Crystal	Symmetry	System	Theory	Remark	Typical distance from Ca to the nearest Ca [Å]	Typical distance from Ca to the nearest Si [Å]	Typical distance from Si to the nearest Si [Å]
CaSi<sub>2</sub>	R-3m, no. 166	Ca randomly substituted for Si, 6.1 defects per 100 lattice sites, i.e. 9% of the Si sublattice	DFT-PBEsol	the lattice partly rebuilt itself on relaxing; a cell changed shape, which a film might not allow	3.44	2.91	2.38